* β-SiC, Si_i center, most favourable atomic arrangement for each defect charge: r2SCAN meta-GGA (remark: the spin is unsure; not checked against measurements) relaxation volume (charge +2, Fermi level at the valence band top) 8.8 Å³, relaxation volume (charge +2, Fermi level at the conduction band bottom) 7.9 Å³, slope of the formation energy with tensile biaxial strain in the (001) plane (charge +2, Fermi level at the valence band top) -168 meV/%, slope of the formation energy with tensile strain under uniaxial stress along [110] (charge +2, Fermi level at the valence band top, minimum over orientations) -95 meV/%, slope of the formation energy with tensile strain under uniaxial stress along [110] (charge +2, Fermi level at the valence band top, maximum over orientations) -83 meV/%
* monoclinic HfO2, C_O-C_O complex, most favourable atomic arrangement for each defect charge: DD-r²SCAN (remark: not checked against measurements) relaxation volume (charge +2, Fermi level at the valence band top) 2.5 Å³, relaxation volume (charge +2, Fermi level at the conduction band bottom) 5.0 Å³, slope of the formation energy with tensile biaxial strain in the (001) plane (charge +2, Fermi level at the valence band top) -84 meV/%, slope of the formation energy with tensile strain under uniaxial stress along [100] (charge +2, Fermi level at the valence band top) -4 meV/%